formula, space group, functional, remark, CaReH9–BaReH9 mixing energy (P63/mmc endmembers as reference) [meV/atom]
trigonal BaCaRe2H18, P-3m1, PET-OMAD-S (machine-learned potential), doubtful: the cell and its end members may not have kept one structure, 2.730